{"compound": "ScIn2Ga3N6", "space_group": "P31m, No. 157", "method": "PBEsol", "remark": "doubtful", "direction-averaged hole mass mh (harmonic mean) [m_0]": 3.001}
{"compound": "LaBiAl2O6", "space_group": "Imm2", "method": "PBE", "remark": "doubtful", "direction-averaged hole mass mh (harmonic mean) [m_0]": 1.652}